DFT results

1. C32H34N2O2Te2 in P-1: MS0 (remark: doubtful: it includes the strain energy of another functional's geometry) formation energy per atom -0.15 eV/atom
2. monoclinic Lu₂Ge₂Te₇ in C2/m, No. 12: r²SCAN-L (remark: doubtful: it includes the strain energy of another functional's geometry) formation energy per atom -0.46 eV/atom
3. BaRa2In3Si3H3 in R3: PET-MAD-S 1.6 (machine-learned potential) formation energy per atom -0.38 eV/atom
4. monoclinic FePTe in P2₁/c, No. 14: HSE formation energy per atom -0.08 eV/atom
5. orthorhombic Hg₄PbSeTe₄ in Imm2, No. 44: optB88-vdW formation energy per atom -0.18 eV/atom
6. Rb2GeCl4 in C2/m: HSE formation energy per atom -1.50 eV/atom
7. trigonal WZrSe₂Te₂ in P3̄m1, No. 164: r²SCAN+rVV10 formation energy per atom -0.55 eV/atom
8. Co2PtTiSi2 in P-4m2: PET-OMat-S (machine-learned potential) formation energy per atom -0.30 eV/atom
9. monoclinic Ir₁₀NbTa in C2/m, No. 12: GGA-PBEsol formation energy per atom -0.39 eV/atom
10. tetragonal Nb₂ZrN in P4/nmm, No. 129: r²SCAN formation energy per atom -0.93 eV/atom
11. Pb3CdSe4 in I4/mmm, I4/mmm order: HSE (remark: doubtful: it includes the strain energy of another functional's geometry) formation energy per atom -0.58 eV/atom
12. orthorhombic Cu₂Ag in Cmcm, No. 63: r²SCAN+rVV10 (remark: doubtful: it includes the strain energy of another functional's geometry) formation energy per atom 0.10 eV/atom
13. RhIn2 in Fddd: PET-MAD-S 1.6 (machine-learned potential) formation energy per atom -0.43 eV/atom
14. MnCoAl in I4mm: PET-OMat-S (machine-learned potential) (remark: doubtful: it relaxed to a cell whose proportions differ from the given one's by over 8%) formation energy per atom -0.29 eV/atom
15. Sc3Tl in Pm-3m: GGA-PBEsol formation energy per atom -0.24 eV/atom
16. YGaO3 in Pm-3m: r²SCAN formation energy per atom -2.78 eV/atom
17. rhombohedral Cu₃Ni₃Zr₂ in R32, No. 155: TPSS (remark: doubtful: it includes the strain energy of another functional's geometry) formation energy per atom -0.29 eV/atom
18. cubic AlNiNbTa in F4̄3m, No. 216: GGA-PBEsol formation energy per atom 0.05 eV/atom
19. monoclinic In₄Sc in P2₁/m, No. 11: HSE (remark: doubtful: it includes the strain energy of another functional's geometry) formation energy per atom -0.24 eV/atom
20. Li8Ga in I4/mmm: HSE (remark: doubtful: it includes the strain energy of another functional's geometry) formation energy per atom -0.09 eV/atom
21. U2Fe2Ga in P4/mbm: DFT-LDA formation energy per atom -0.23 eV/atom
22. cubic IrCoRu₆ in Pm3̄, No. 200: r²SCAN formation energy per atom 0.38 eV/atom
23. tetragonal Mo₂LaSi₂C in P4/mmm, No. 123: GGA-PBEsol formation energy per atom -0.55 eV/atom
24. monoclinic Sn₂ZrS₄Se₂ in C2/m, No. 12: DFT-LDA (remark: doubtful: it includes the strain energy of another functional's geometry) formation energy per atom -0.79 eV/atom
25. tetragonal Ni₅CoSi₃ in I4̄m2, No. 119: DFT-LDA (remark: doubtful: it includes the strain energy of another functional's geometry) formation energy per atom -0.41 eV/atom
26. LiSr4TaNb2O12 in I4/mmm: DFT-LDA (remark: doubtful: it includes the strain energy of another functional's geometry) formation energy per atom -3.18 eV/atom
27. Cu2HgSnSe2Te2 in P1, P1 order with 50% unlike pairs: PET-OMAD-S (machine-learned potential) formation energy per atom -0.14 eV/atom
28. monoclinic Au₂BaAs₂ in P2₁/m, No. 11: DFT-LDA (remark: doubtful: it includes the strain energy of another functional's geometry) formation energy per atom -0.59 eV/atom
29. rhombohedral Sn₅C₄O in R3̄m, No. 166: HSE formation energy per atom 0.93 eV/atom
30. cubic SnPd₂Mn in Fm3̄m, No. 225: GGA-PBEsol formation energy per atom -0.39 eV/atom
31. trigonal WPd₃SSe₄ in P3m1, No. 156: HSE (remark: doubtful: it includes the strain energy of another functional's geometry) formation energy per atom 0.02 eV/atom
32. rhombohedral Sn₇SSe₅Te in R3m, No. 160: vdW-DF2 (remark: doubtful: it includes the strain energy of another functional's geometry) formation energy per atom -0.43 eV/atom